First-principles data

Crystal	Space group	Case	Method	Remark	Result
Al2BAs3	Imm2	-	GW (G0W0 from r2SCAN)	-	calculated min. direct gap 1.838 eV
YAlGeO5	Pbam	point defect F_O (next to 2 Ge), 1/20 substitution	N12	doubtful: the moment doesn't fit the electron count, so bands are partly filled on this k-mesh	calculated widest band gap in the vicinity of the Fermi level 3.166 eV; calculated highest occupied to lowest unoccupied eigenvalue gap 0.000 eV
Al3As2Sb	P1	point defect V_As (q = 0) (site 1 of 4), supercell size: 24 atoms, reference: pure elements	DFT (r2SCAN)	-	E_f 4.21 eV
VPt3S8	P-3m1	-	PBEsol+DMFT	-	largest long-lived d-shell local moment in the paramagnetic state 1.075 Bohr magnetons; max. instantaneous d moment 1.986 Bohr magnetons
NaPSe3	P-1	(100) surface, 5.9 Å film	SG4	-	conduction band minimum below the vacuum level 3.91 eV
(010) Fe3B4 surface	Immm	4.4 Å thick	PBEsol+DMFT	-	largest long-lived d-shell local moment in the paramagnetic state 1.149 Bohr magnetons; max. instantaneous d moment 2.004 Bohr magnetons; effective mass enhancement 3.038
CoPdSi	P4/nmm	point defect Ga_Si, 1/8 substitution	DFT (PBEsol)	-	electronic DOS in a window of about ±0.4 eV centered on the Fermi energy 0.905 states/eV per atom; largest atomic spin magnetic moment 0.453 Bohr magnetons
(11-20) RbK4CuSb2 surface	R-3m	11.8 Å thick	HSEsol	-	calculated energy band gap 0.81 eV
AuGaSe2	I-42m	(101) surface, 15.4 Å film	HISS	-	calculated min. direct gap 2.681 eV
(010) InAlTe3 surface	P21/c	16.2 Å thick	DFT (PBEsol)	-	surface energy γ 0.21 J m-2
Cu2Ru3O8	C2/m	-	DFT (PBEsol)	doubtful; without LO-TO splitting	highest Γ-point phonon frequency 712 1/cm
(110) Ag2PdCoF6 surface	P-1	6.4 Å thick	DFT (r2SCAN)	-	magnetic moment per atom 0.30 μB per atom
NaLi2Rh3S6	R-3	-	DFT (r2SCAN)	-	formation energy per atom -0.97 eV per atom
La2GaN3	C2/c	(001) surface, 11.9 Å film	HISS	-	conduction band minimum below the vacuum level 1.77 eV
SrAu4Zn6	P-6m2	-	DFT (PBEsol)	-	electronic DOS in a window of about ±0.4 eV centered on the Fermi energy 0.366 states/eV per atom
(11-20) InGaNAs surface	R3m	3.7 Å thick	HISS	-	E_vac − E_VBM 5.99 eV
CoNi2Cu	R-3m	(11-20) surface, 6.2 Å film	DFT (r2SCAN)	-	average nearest-neighbor distance 2.379 Å; distance between the top and bottom atomic planes of the slab 4.936 Å; min. internuclear distance 2.325 Å
Ni6GaAl5	Cmmm	point defect Ga_Ni (q = 0) (next to 6 Al and 2 Ga), 36-site supercell	DFT-LDA	-	electronic DOS in a window of about ±0.4 eV centered on the Fermi energy 0.384 states/eV per atom
Ta3Nb3Pt2	R32	neutral Nb vacancy, 32-atom cell, from the pure elements	r2SCAN+SOC	doubtful: it includes the strain energy of another functional's geometry	E_f 2.45 eV
Pt4NiCu4	-	slab model of the (001) surface, film thickness ~7 Å, plane indexed on the ordered lattice	DFT (PBEsol)	-	calculated energy band gap 0.00 eV
NpSeO5	P21/m	ultrathin sheet, 2-layer-thick film	r2SCAN+D3(BJ)	doubtful	calculated energy band gap 0.90 eV
Pd3In7	Im-3m	point defect Cd_In (4-fold site), 1/28 substitution	DFT (r2SCAN)	doubtful	substitution energy 0.27 eV
(100) BPSe4 surface	I-4	8.4 Å thick	r2SCAN+rVV10	-	E_vac − E_VBM 5.54 eV
TiCrIr6	P4/mmm	point defect Cr_Ti (q = 0), supercell size: 32 atoms, reference: pure elements	DFT (r2SCAN)	-	E_f 1.99 eV
(110) Ta2SnO6 surface	C2/m	14.1 Å thick	r2SCAN+rVV10	doubtful: the cells may differ in a second way, such as a distortion that only some of them made, so their differences needn't come from the stated change	calculated energy band gap 2.91 eV
FeB-type HfSi	Pnma	(001) surface, 10.4 Å film	DFT (PBEsol)	-	electronic DOS in a window of about ±0.2 eV centered on the Fermi energy 0.626 states/eV per atom
(100) Rb2MgCl2Br2 surface	I4/mmm	5.0 Å thick	hybrid DFT (HSE06)	-	conduction band minimum below the vacuum level 1.57 eV
(11-20) Ga2Al2NP3 surface	R3m	3.7 Å thick	HISS	-	E_vac − E_VBM 6.58 eV
In5GaSe3S3	Cm	ultrathin sheet, 1L nanosheet	rVV10	-	cleaving energy 0.32 J m-2
BaSrMgPd	R3m	-	MACE-MPA-0 (machine-learned potential)	-	incompressibility 18 GPa
(11-20) SrAg2Zn surface	R3m	6.8 Å thick	DFT-LDA	doubtful: the cells may differ in a second way, such as a distortion that only some of them made, so their differences needn't come from the stated change	work function φ 2.71 eV
Sb4SeTe5	R3m	Ge substituting for Sb (site 2 of 4), 1 in 16	DFT (r2SCAN)	doubtful: it includes the strain energy of another functional's geometry	substitution energy 0.39 eV